Computed values

crystal & space group & theory & remark & energy of mixing ΔE_mix (reference states: MgGe2O5 and ZnGe2O5, both in space group C2/c) [meV atom⁻¹] \\
\hline
MgZnGe4O10 & C2, No. 5 & ωB97X & doubtful: it includes the strain energy of another functional's geometry & 0.270 \\